At the PBE level, AsIn$_{4}$P$_{2}$Sb [P$\bar{4}$2m, #111] shows an atomic volume of 29.6 Å³/atom.

According to PET-OMat-S (machine-learned potential), a neutral Cl-on-Br antisite in Li2ClBr [R-3m] (28-atom cell, from the pure elements) has a formation energy E$_{f}$ of -0.62 eV.